First-principles data

We ran r²SCAN on HSE06 geometries on the complex formed by Ge substituting for Si and the O self-interstitial in low quartz (silicon dioxide) (charge +1, spin 1/2, about C1 symmetry, nucleus: O with 1 Si at 1.64 Å and 1 Ge at 1.70 Å, 2.63 Å from the atom with the most spin) (remark: in a test radical the isotropic part was over 25% off the all-electron value) and found that its isotropic ¹⁷O hyperfine constant A_iso is -9.38 MHz and its axial component of the ¹⁷O hyperfine tensor, (A∥ − A_iso)/2 is -6.44 MHz.
When Ta substituting for Hf in m-hafnium dioxide (charge 0, spin 1/2, about C1 symmetry, nucleus: O with 2 Hf at 2.04 to 2.14 Å and 1 Ta at 2.05 Å, 2.05 Å from the atom with the most spin) is calculated with PBEsol on HSE06 geometries, the isotropic ¹⁷O hyperfine constant A_iso is 4.23 MHz, the axial component of the ¹⁷O hyperfine tensor, (A∥ − A_iso)/2 is -2.65 MHz and the spin density integrated over the atom's Voronoi cell is 0.034 electrons.